Computed values

Q: What does PBEsol on r2SCAN geometries give for amorphous Ru₇₂B₂₈ with one Ru atom replaced by Zr (sample mean, one value per site) (remark: not checked against measurements; a learned potential made the glass; some hops don't start from their lowest state; only 1 site gave a value; sites were chosen for an easy hop of the host's atom)?
A: The E_b(solute–V_Ru), neighbouring pair, positive for attraction is 0.17 eV and the vacancy exchange barrier with a neighboring Ru vacancy is 0.12 eV.

Q: What does RPBE on r2SCAN geometries give for amorphous Ru₇₀Ta₃₀ with one Ru atom replaced by K (sample mean, one value per site) (remark: not checked against measurements; a learned potential made the glass; some hops differ from the host atom's; only 1 site gave a value; sites were chosen for an easy hop of the host's atom)?
A: The E_b(solute–V_Ru), neighbouring pair, positive for attraction is 2.78 eV.

Q: What does PBEsol on r2SCAN geometries give for amorphous Ru₇₂B₂₈ with one Ru atom replaced by Nb (sample mean, one value per site) (remark: not checked against measurements; a learned potential made the glass; some hops differ from the host atom's; only 2 sites gave a value; sites were chosen for an easy hop of the host's atom)?
A: The E_b(solute–V_Ru), neighbouring pair, positive for attraction is 0.24 eV.